Crystal  Space group  Case  Method  Remark  Result
LaPt5  P6/mmm  cell and coordinates from the r²SCAN meta-GGA  HSE06  -  ρλ along the a axis at constant λ 14.5 ×10⁻¹⁶ Ω m²; ρλ along the c axis at constant λ 7.16 ×10⁻¹⁶ Ω m²; ρ×λ figure of merit (constant mean free path, from the isotropic average of the conductivity tensor) 10.8 ×10⁻¹⁶ Ω m²
InGaZnO4 (R3m) containing 3.1×10²¹ cm⁻³ of Si_Ga defects (25% of Ga sites)  -  crystal with separate Ga and Zn layers, neutral dopants in a periodic supercell, undoped r2SCAN lattice parameters, without SOC  r2SCAN  the same calculation in HSE06 missed its lab check  band-filling shift of the absorption edge for as many electrons in the rigid bands of the dopant-free host 1.984 eV; rigid-band electron optical effective mass of the undoped host at equal carrier density 0.659 m_e; ħω_p (unscreened, undoped host in the RBA, equal electron density) 2.53 eV
amorphous InGaZnO4 (cooled at 270 K/ps)  -  O atom (neighbours Ga at 1.82 Å (which has 5 O), Ga at 1.85 Å (4 O), In at 2.30 Å (6 O), In at 2.62 Å (6 O)), defect-free, quenched sample 2, 1 eV broadening, energy scale calibrated to ZnO's measured peak  LAK with a full core hole on r²SCAN geometries  such values missed their lab check; a learned potential made the glass  O K-edge absorption onset at a cross section of 0.25 Mb 532.65 eV; spectral centroid Ec of the oxygen K-edge absorption in the range 528 to 548 eV 538.54 eV; position of the only O K-edge absorption peak 536.7 eV
trigonal Te  P3121  interstitial Cr  r²SCAN+rVV10 with HSE06 band edges  an unsure finite-size correction; a lower state may be missing; spin-orbit coupling matters here, and is left out; less sure for a partly filled d or f shell; a charge may not be stable; this method missed its lab check  (+2/+1) CTL above the VBM 0.17 eV; (+2/+1) CTL below the CBM 0.44 eV
an O vacancy in amorphous Ga-Zn oxide (Ga:Zn = 1:1)  -  162-atom sample no. 1, Fermi level at the conduction band minimum, against ½O2  r2SCAN  a learned potential made the glass; not checked against measurements  combined formation (lowest) and long-range migration energy, E_f + Eb, in the +2 charge state 4.54 eV
AuCu3-type LuPd3  -  -  r²SCAN + Boltzmann transport with electron-phonon scattering  this method missed its lab check on Hall coefficients for a constant mean free path  ordinary RH at 295 K (low-field limit, negative if electron-like) 0.810 ×10⁻¹⁰ m³/C; 295 K carrier Hall mobility (phonon scattering only) 8.9 cm² V⁻¹ s⁻¹
the gas-phase dissociative electron attachment e⁻ + La(iPrCp) → La⁻ + iPrCp  -  -  B2GP-PLYP-D3(BJ)//ωB97X-D3(BJ)  not checked against measurements; a ground state's spin is unsure; an atom's spin-orbit lowering may be too small  thermodynamic threshold (T = 0 K) 3.95 eV
N on O's site in amorphous In-Ga-Zn oxide (In:Ga:Zn = 2:1:3)  -  charge -1, as a nitride ion, with N bonded to Zn at 1.93 Å, Zn at 2.00 Å, In at 2.13 Å, In at 2.16 Å  r2SCAN  a learned potential made the glass  largest harmonic vibrational wavenumber with only the defect atoms free to move 646 cm^-1; Bader effective charge of that N -1.53 e
the aqueous cleavage of the Si-H bond of SiH2(GeH3)-H (a cluster model of SiGe) by F⁻  -  3 further explicit waters, etchant at 1 mol/L, associative path  r²SCAN-D4/SMD//B3LYP-D4  this method missed its lab check  free energy of the pre-reaction complex with respect to the isolated reactants at 25 °C 33.3 kJ mol⁻¹; Gibbs free energy change at 25 °C from the separated reactants to transition state 1 (Si-F bond-forming step) 53.0 kJ mol⁻¹; G_rel of the intermediate (adduct, 25 °C, separated reactants as reference) 44.0 kJ mol⁻¹; free energy of the second transition state (Si–H bond breaking and hydrogen transfer) with respect to the isolated reactants at 25 °C 98.6 kJ mol⁻¹; G_rel of the product complex (25 °C, reference: infinitely separated reactants) -25.8 kJ mol⁻¹
Si(100)-(2×1), with one H on each dimer atom  -  etch step (*Si)2Si(OH)2 + H2O(g) + H2O(g) → (*Si)Si(OH)3 + *SiH + H2O(g) (H2O breaking the Si-Si back bond, with a second H2O as the proton's relay; once the site has reacted with 1 H2O), 1.18 nm² cell  r²SCAN+rVV10  not checked against measurements  E_coads of both molecules before reaction (negative if bound) -1.06 eV; ΔE (separated reactants → separated products) -0.91 eV; ΔE_rxn (separated reactants → adsorbed products, before desorption) -1.20 eV; desorption energy of the volatile product 0.30 eV
the gas-phase ion-pair formation e⁻ + P(NH2) → P⁺ + NH2⁻ + e⁻  -  -  r²SCAN-D4//ωB97X-D3(BJ)  not checked against measurements; a ground state's spin is unsure  thermodynamic threshold (T = 0 K) 13.19 eV
Cl-doped amorphous In-Zn-O (one Cl_O, In:Zn = 1:1)  -  parent site O, CN = 3: Zn 1.95 Å, In 2.05 Å, In 2.11 Å, Fermi level: CBM, references: ½Cl2, ½O2  HISS  a learned potential made the glass; not checked against measurements; one site in one model; includes a lasting rearrangement of the glass  E_form, charge state +1 1.60 eV; E_form, charge state -1 3.46 eV